DFT results

CSc3Zn [Cmcm]; r2SCAN; volume 18.0 Å³/atom
super-Cmcm indium(III) antimonide, Hf at the In position (site 1 of 2), substitution level 1/12; HSE06; density of states within about 0.4 eV of the Fermi level 0.311 states/eV per atom
CoI3 [C2/m], sheet, 3 layers; r²SCAN+rVV10; electron affinity 4.72 eV
Al6Co3NiRu2 [Pmmm], Ga at the Al position (next to 6 Al, 4 Co, 2 Ni and 2 Ru), substitution level 1/12; HSE06; density of states within about 0.4 eV of the Fermi level 0.261 states/eV per atom; spin polarisation near the Fermi level -12.17 %; net spin moment of the cell 4.718 μB; largest spin moment on one atom 1.255 μB